When a P(Si)-P(Si) pair in zircon-type hafnium(IV) silicate (charge +1, spin 1/2, about C1 symmetry, nucleus: O with 1 P at 1.61 Å and 2 Hf at 2.23 to 2.28 Å, 1.61 Å from the atom with the most spin) is calculated with HSE (remark: this charge is never the stable one), the principal ¹⁷O hyperfine value (smallest in size) is -12.4 MHz, the principal ¹⁷O hyperfine value (middle in size) is -12.7 MHz, the principal ¹⁷O hyperfine value (largest in size) is -24.4 MHz and the core-polarization part of the isotropic ¹⁷O hyperfine coupling is 2.39 MHz.
When a Nb(Sn)-Zn(Sn) pair in rutile tin(IV) oxide (P42/mnm) (charge +1, spin 1, about C1 symmetry, nucleus: O with 2 Sn at 2.15 to 2.17 Å and 1 Zn at 2.32 Å, with the most spin) is calculated with HSE, the principal ¹⁷O hyperfine value (smallest in size) is 41.9 MHz, the principal ¹⁷O hyperfine value (middle in size) is 42.3 MHz, the principal ¹⁷O hyperfine value (largest in size) is -160 MHz and the core-polarization part of the isotropic ¹⁷O hyperfine coupling is 58.0 MHz.
When N on O's site next to Y on Ti's site in anatase TiO2 (I41/amd) (charge -1, spin 1/2, about C2v symmetry, nucleus: O with 3 Ti at 1.92 to 1.98 Å, 2.93 Å from the atom with the most spin, mean of 2 alike) is calculated with HSE (remark: this charge is never the stable one), the principal ¹⁷O hyperfine value (smallest in size) is 0.40 MHz, the principal ¹⁷O hyperfine value (middle in size) is -0.44 MHz, the principal ¹⁷O hyperfine value (largest in size) is 0.93 MHz and the core-polarization part of the isotropic ¹⁷O hyperfine coupling is -0.12 MHz.
We ran HSE on the Pd(Zr) defect in monoclinic zirconium(IV) oxide (P21/c) (charge -1, spin 1/2, about C1 symmetry, nucleus: O with 3 Zr at 2.09 to 2.20 Å and 1 Pd at 2.25 Å, 2.25 Å from the atom with the most spin) and found that its principal ¹⁷O hyperfine value (smallest in size) is -56.9 MHz, its principal ¹⁷O hyperfine value (middle in size) is -56.9 MHz, its principal ¹⁷O hyperfine value (largest in size) is -106 MHz and its core-polarization part of the isotropic ¹⁷O hyperfine coupling is 12.8 MHz.
When a N(O)-N(O) pair in hexagonal lanthanum sesquioxide (P-3m1) (charge +3, spin 1/2, on the O site with 4 La at a mean 2.39 Å and the O site with 4 La at a mean 2.39 Å, about Ci symmetry, nucleus: O with 4 La at 2.38 to 2.46 Å, 2.87 Å from the atom with the most spin, mean of 2 alike) is calculated with HSE, the principal ¹⁷O hyperfine value (smallest in size) is -1.16 MHz, the principal ¹⁷O hyperfine value (middle in size) is -1.33 MHz, the principal ¹⁷O hyperfine value (largest in size) is -7.28 MHz and the core-polarization part of the isotropic ¹⁷O hyperfine coupling is 1.49 MHz.
When a Mg(Al)-Zr(Al) pair in corundum (aluminum(III) oxide) (charge -1, spin 1/2, about C1 symmetry, nucleus: O with 3 Al at 1.80 to 1.95 Å and 1 Zr at 2.09 Å, 2.09 Å from the atom with the most spin) is calculated with HSE, the principal ¹⁷O hyperfine value (smallest in size) is 5.92 MHz, the principal ¹⁷O hyperfine value (middle in size) is 6.31 MHz, the principal ¹⁷O hyperfine value (largest in size) is -11.5 MHz and the core-polarization part of the isotropic ¹⁷O hyperfine coupling is 2.97 MHz.
When a F(O)-Ti(Hf) pair in ordered Hf0.5Zr0.5O2 (Pc) (polar orthorhombic phase, Hf and Zr in alternate (001) planes, charge +2, spin 1/2, on the O site with 1 Hf and 2 Zr at a mean 2.11 Å, about C1 symmetry, nucleus: O with 2 Hf at 2.02 to 2.20 Å and 1 Zr at 2.15 Å, 4.99 Å from the atom with the most spin) is calculated with HSE, the principal ¹⁷O hyperfine value (smallest in size) is -0.03 MHz, the principal ¹⁷O hyperfine value (middle in size) is -0.07 MHz, the principal ¹⁷O hyperfine value (largest in size) is -8.41 MHz and the core-polarization part of the isotropic ¹⁷O hyperfine coupling is 2.24 MHz.
When an Al(Hf)-N(O) pair in polar orthorhombic hafnium(IV) oxide (Pca21) (charge +1, spin 1/2, on the O site with 3 Hf at a mean 2.10 Å, about C1 symmetry, nucleus: O with 3 Hf at 2.03 to 2.13 Å, 2.59 Å from the atom with the most spin) is calculated with HSE (remark: the electron may be partly the host's own), the principal ¹⁷O hyperfine value (smallest in size) is -4.44 MHz, the principal ¹⁷O hyperfine value (middle in size) is -4.71 MHz, the principal ¹⁷O hyperfine value (largest in size) is -20.3 MHz and the core-polarization part of the isotropic ¹⁷O hyperfine coupling is 4.13 MHz.
When a F(O)-V(O) pair in quartz-type germanium(IV) oxide (charge 0, spin 1/2, about C1 symmetry, nucleus: O with 2 Ge at 1.76 to 1.77 Å, 4.38 Å from the atom with the most spin) is calculated with HSE (remark: this charge is never the stable one), the principal ¹⁷O hyperfine value (smallest in size) is -65.6 MHz, the principal ¹⁷O hyperfine value (middle in size) is -65.7 MHz, the principal ¹⁷O hyperfine value (largest in size) is -79.1 MHz and the core-polarization part of the isotropic ¹⁷O hyperfine coupling is 2.27 MHz.
When Al on Si's site next to interstitial Li in alpha-quartz SiO2 (P3221) (charge -1, spin 1/2, about C1 symmetry, nucleus: O with 2 Si at 1.60 to 1.67 Å, 1.67 Å from the atom with the most spin) is calculated with HSE (remark: this charge is never the stable one), the principal ¹⁷O hyperfine value (smallest in size) is -82.7 MHz, the principal ¹⁷O hyperfine value (middle in size) is -84.3 MHz, the principal ¹⁷O hyperfine value (largest in size) is -128 MHz and the core-polarization part of the isotropic ¹⁷O hyperfine coupling is 10.2 MHz.
We ran HSE on Na on Mg's site next to Ti on Mg's site in MgO (Fm-3m) (charge 0, spin 1/2, about Cs symmetry, nucleus: O with 1 Ti at 1.98 Å, 4 Mg at 2.04 to 2.22 Å and 1 Na at 2.24 Å, 1.98 Å from the atom with the most spin) and found that its principal ¹⁷O hyperfine value (smallest in size) is 2.07 MHz, its principal ¹⁷O hyperfine value (middle in size) is 2.34 MHz, its principal ¹⁷O hyperfine value (largest in size) is 3.74 MHz and its core-polarization part of the isotropic ¹⁷O hyperfine coupling is -1.63 MHz.
When a Li(Zn)-N(O) pair in zincite (zinc monoxide) (charge -1, spin 1/2, about C3v symmetry, nucleus: O with 4 Zn at 1.95 to 1.99 Å, 3.28 Å from the atom with the most spin, mean of 6 alike) is calculated with HSE, the principal ¹⁷O hyperfine value (smallest in size) is 1.81 MHz, the principal ¹⁷O hyperfine value (middle in size) is 2.14 MHz, the principal ¹⁷O hyperfine value (largest in size) is 2.32 MHz and the core-polarization part of the isotropic ¹⁷O hyperfine coupling is -0.14 MHz.
When a Ca(Ga)-Cl(O) pair in β-gallium sesquioxide (charge +2, spin 1, on the Ga site with 4 O at a mean 1.84 Å and the O site with 3 Ga at a mean 1.91 Å, about C1 symmetry, nucleus: O with 2 Ga at 1.89 to 2.00 Å and 1 Ca at 2.18 Å, with the most spin) is calculated with HSE, the principal ¹⁷O hyperfine value (smallest in size) is 35.4 MHz, the principal ¹⁷O hyperfine value (middle in size) is 36.6 MHz, the principal ¹⁷O hyperfine value (largest in size) is -152 MHz and the core-polarization part of the isotropic ¹⁷O hyperfine coupling is 53.2 MHz.